B3Sb2As (Imm2), -1.5% biaxial strain in the (001) plane by DFT-PBEsol -> lowest optical phonon at the zone centre (negative if imaginary) 120.0 cm⁻¹
Ba2SrTi3O9 (P-3m1) by DFT-PBE -> lattice constant a 5.664 Å, lattice constant c 6.929 Å, density 5.606 g/cm³, mean distance to the nearest neighbour 2.164 Å
HgZn5S6 (P3m1) by MS2 (remark: doubtful: it includes the strain energy of another functional's geometry) -> energy of formation -0.68 eV per atom
sphalerite ZnSe by HSE03 -> calculated band gap 2.31 eV [experimental value: band gap = 2.82 eV]
Al3Ni2 (R-3m), +3% biaxial strain in the (11-20) plane, other dimensions held by DFT-PBEsol -> density of states within about 0.2 eV of the Fermi level 0.655 states/eV per atom, energy relative to the unstrained cell 19.16 meV/atom, mean in-plane stress, positive in tension 7.058 GPa
Sr2Hf2O5Te (I422, No. 97), external pressure of 2 GPa by DFT-r2SCAN -> lattice constant a 5.814 Å, lattice constant c 9.697 Å, density 7.495 g/cm³, mean distance to the nearest neighbour 2.327 Å, shortest distance from Te to its first shell of neighbours 2.719 Å, longest distance from Te to its first shell of neighbours 3.195 Å
Si2GeN4 (P21/m, No. 11), uniaxial strain ε = -1% along [010] by DFT-PBEsol -> mean electron mass 0.43 electron masses
InAl3O6 (R3) by DFT-PBEsol -> elastic constant C33 354.7 GPa, elastic constant C44 105.1 GPa, Poisson's ratio (Hill average) 0.269, longitudinal speed of sound in a polycrystal 8.501 km/s, transverse speed of sound in a polycrystal 4.776 km/s, elastic Debye temperature 747.6 K
Ni2AlAs (Pmn21, No. 31), +1.6% isotropic strain within the (001) plane by DFT-r2SCAN -> calculated band gap 0.00 eV
Zr3Si3N8 (C2, No. 5) by DFT-PBE -> hole mass (harmonic mean over directions) 1.474 m_e
Sr2BiNbO6 (P4/mmm) by DFT-PBEsol -> density of states within about 0.2 eV of the Fermi level 0.130 states/eV per atom
LaSbN2I2 (Pmm2, No. 25), external pressure of 1 GPa by vdW-DF (remark: doubtful) -> density of states within about 0.2 eV of the Fermi level 0.499 states/eV per atom
zinc-blende GeC (F-43m, No. 216), -1% isotropic strain within the (001) plane by HSE06@PBE -> calculated band gap 2.30 eV
NaGaI4, two-dimensional crystal, with the lattice vectors of NaAlI4 by DFT-PBE -> ionization potential 6.04 eV
ordered Hf0.5Ti0.5O2 (P21212, No. 18), applied [100]–[010] shear of +3% by DFT-PBEsol -> mean distance to the nearest neighbour 1.952 Å, shortest distance from O to its first shell of neighbours 1.883 Å, longest distance from O to its first shell of neighbours 2.177 Å
TlBiS2 (P63/mmc, No. 194) by AM05 (remark: doubtful: it includes the strain energy of another functional's geometry) -> energy of formation -0.37 eV per atom
L10 PdZn (P4/mmm, No. 123) by rVV10 -> lowest optical phonon at the zone centre (negative if imaginary) 161.0 cm⁻¹
LuYO3 (P3m1, No. 156) by DFT-PBEsol (remark: doubtful) -> hole mass (harmonic mean over directions) 0.800 m_e
ordered LiTa0.5Nb0.5O3 (C2, No. 5) by DFT-PBE -> volume 12.5 Å³ per atom
NbMoAl6 (P4/mmm, No. 123), external pressure of 16 GPa by DFT-PBEsol -> volume 13.9 Å³ per atom
Ti2Ni (Fd-3m, No. 227), external pressure of 6 GPa by DFT-r2SCAN -> calculated band gap 0.00 eV
CaMgF2I2 (R-3m, No. 166), with the lattice vectors of CaCdF2I2 by PBEsol+D3 -> calculated band gap 3.07 eV
PbNaAgSnSe4 (C2, No. 5), external pressure of 2 GPa by HSE06@PBE -> calculated smallest direct gap 1.895 eV
thiospinel Co3S4 by DFT-PBEsol -> density of states within about 0.4 eV of the Fermi level 0.653 states/eV per atom